First-principles data

We ran PET-MAD-S 1.6 (machine-learned potential) on In4Se3S (P21) (remark: doubtful: it relaxed to a cell whose proportions differ from the given one's by over 8%) and found that its isotropic aggregate V_S is 1.863 km s⁻¹ and its θ_D from the mean sound velocity is 205.3 K.